Be5Te4S [I-4, tetragonal] was studied in r2SCAN, where its energy of formation equals -0.57 eV per atom.
Within r2SCAN, La2Ge [I4/mmm, tetragonal] is found to have an energy of formation of -0.73 eV per atom.
(NO)(PF6) [P-1] was studied in r2SCAN+rVV10, where its bulk modulus equals 26 GPa.
Within r2SCAN+rVV10, MgP2 [Pna2_1, orthorhombic] is found to have a net moment of 0.00 μB per atom.